Computed values

| Crystal | Symmetry | Functional | Minimum direct band gap (evGW0) [eV] |
|---|---|---|---|
| MgBe4Se5 | I-4 | evGW0 from r²SCAN | 5.00 |